DFT results

formula	space group	method	site magnetic moment (max.) [Bohr magnetons]	magnetization [T]	energy of the lowest non-ferromagnetic order relative to the ferromagnetic state [meV per magnetic atom]
LaFeIrO6	P21/m	r2SCAN+U	3.71	0.00	-10